First-principles data

Within r2SCAN+rVV10, the reaction Hf-N + HCl → Hf-Cl + H-N of one molecule with one Hf-N bond in amorphous Hf2Si2O5N2 (at one 2.01 Å bond picked for a low transition state, with the attacked Hf bonded to 3 O and 2 N, and the leaving N to 4 Hf at angles of 96°, 103° and 151° to the bond, in the product) (remark: a learned potential made the glass; other bonds change too; the molecule falls apart with no barrier; the attacked bond doesn't fully break) is found to have a distance from the attacked Hf to the leaving N of 2.15 Å, a distance from the attacked Hf to the molecule's Cl of 2.72 Å, a distance from the molecule's Cl to the transferred H of 2.19 Å and a distance from the leaving N to the transferred H of 1.04 Å.